Simulation summary

Within rev-vdW-DF2, an adlayer of C6H6 on Mo(111) (1.2 nm² cell) is found to have an electron work function at a surface coverage of 3.3 nm⁻² of 3.56 eV and a q_Bader per adsorbate (average, 3.3 nm⁻²) of -1.07 e.
Within rev-vdW-DF2, atomic zinc adsorbed as a layer on Cu(111) (slab area 0.9 × 10⁻¹⁴ cm² per cell) is found to have an electron work function at a surface coverage of 1.1 nm⁻² of 4.60 eV, a q_Bader per adsorbate (average, 1.1 nm⁻²) of 0.19 e, an electron work function at a surface coverage of 17.7 nm⁻² of 4.67 eV and a q_Bader per adsorbate (average, 17.7 nm⁻²) of 0.05 e.